{"compound": "antipolar Pbca HfO2 (211) slab in vacuum (5 cation layers)", "system": "indexed on a 10.0 × 5.2 × 5.0 Å cell, with 8 H2O taken up on each face per 89 Å² cell", "method": "r2SCAN+rVV10", "remark": "not checked against measurements", "layer-averaged cation Bader charge (cation layer 1 from the surface, mean of top and bottom) [e]": 2.66, "layer-averaged cation Bader charge (cation layer 2 from the surface, mean of top and bottom) [e]": 2.66, "layer-averaged cation Bader charge (cation layer 3 from the surface, mean of top and bottom) [e]": 2.66}
{"compound": "slab model of the tetragonal Hf0.5Zr0.5O2 (110) surface (P42/nmc, free-standing, 5 cation layers)", "system": "indexed on a 3.6 × 3.6 × 5.2 Å cell, Hf and Zr in alternate planes, bare", "method": "r2SCAN+rVV10", "remark": "not checked against measurements; the film left that phase as it relaxed, and what it became depends on the search", "average net cation charge from Bader analysis in cation layer 1, counted from the termination with the higher vacuum level [e]": 2.59, "average net cation charge from Bader analysis in cation layer 2, counted from the termination with the higher vacuum level [e]": 2.66, "average net cation charge from Bader analysis in cation layer 3, counted from the termination with the higher vacuum level [e]": 2.66, "average net cation charge from Bader analysis in cation layer 4, counted from the termination with the higher vacuum level [e]": 2.66, "average net cation charge from Bader analysis in cation layer 5, counted from the termination with the higher vacuum level [e]": 2.60}
{"compound": "a free-standing (111) film of 2 cation layers cut from monoclinic (P21/c) ZrO2", "system": "in-plane lattice relaxed, with areas as cut, bare", "method": "r2SCAN+rVV10", "remark": "not checked against measurements; the film left that phase as it relaxed, and what it became depends on the search", "layer-averaged cation Bader charge (cation layer 1 from the surface, mean of top and bottom) [e]": 2.68}
{"compound": "β-Ga2O3(100) slab in vacuum (6 cation layers, bulk space group C2/m)", "system": "indexed on a 12.2 × 3.0 × 5.8 Å cell, at -2% biaxial strain, bare", "method": "r2SCAN+rVV10", "remark": "not checked against measurements", "layer-averaged cation Bader charge (cation layer 1 from the surface, mean of top and bottom) [e]": 1.93, "layer-averaged cation Bader charge (cation layer 2 from the surface, mean of top and bottom) [e]": 1.96, "layer-averaged cation Bader charge (cation layer 3 from the surface, mean of top and bottom) [e]": 1.96}
{"compound": "free-standing TiO2(110) thin film (rutile, P42/mnm, 4 cation layers)", "system": "2×1 cell, with 2 H2O taken up on each face per 38 Å² cell", "method": "r2SCAN+rVV10", "remark": "not checked against measurements", "layer-averaged cation Bader charge (cation layer 1 from the surface, mean of top and bottom) [e]": 2.34, "layer-averaged cation Bader charge (cation layer 2 from the surface, mean of top and bottom) [e]": 2.35}